* PBrCl$_{4}$ (P4/nmm, no. 129), (2 1 1) slab: r2SCAN+rVV10 surface energy 0.2 J/m²
* ordered In$_{0.125}$Ga$_{0.875}$As (F$\bar{4}$3m, no. 216), (1 1 0) slab: DFT-r2SCAN surface energy 0.7 J/m²
* manganese monogermanide (P4/mmm, no. 123), (1 0 1) slab: DFT-r2SCAN surface energy 0.7 J/m²
* Ru$_{4}$Co$_{3}$RbO$_{12}$ (Im$\bar{3}$, no. 204), (3 1 0) slab: DFT-r2SCAN surface energy 1.4 J/m²
* V$_{3}$Nb$_{2}$Ge (R$\bar{3}$m, no. 166), (21$\bar{3}$1) slab: DFT-PBEsol surface energy 2.6 J/m²
* CrVZr$_{2}$As$_{2}$ (Pmc2$_{1}$, no. 26), (1 2 1) slab: DFT-r2SCAN surface energy 1.6 J/m²
* Ag2CdSiSeS3 (Cm), (110) surface: DFT-r2SCAN surface energy 0.4 J/m²
* Cu$_{2}$SrS$_{2}$ (I4$_{1}$/amd, no. 141), (1 1 0) slab: DFT-r2SCAN surface energy 0.5 J/m²